Crystal & Space group & Theory & Inverse range of the screening [Å⁻¹] \\
\hline
AgC & P-6m2 & a fit to the RPA's screening (on r2SCAN's bands) & 1.28 \\
monoclinic Ba$_{3}$P$_{14}$ & C2 & a fit to the RPA's screening (on r2SCAN's bands) & 1.21 \\
monoclinic KAlSi$_{3}$O$_{8}$ & Cm & a fit to the RPA's screening (on r2SCAN's bands) & 1.38 \\
monoclinic TlBSe$_{3}$ & Cc & a fit to the RPA's screening (on r2SCAN's bands) & 1.19 \\
Na2S & P63/mmc & a fit to the RPA's screening (on r2SCAN's bands) & 1.15 \\
SnO2 & Imm2 & a fit to the RPA's screening (on r2SCAN's bands) & 1.43 \\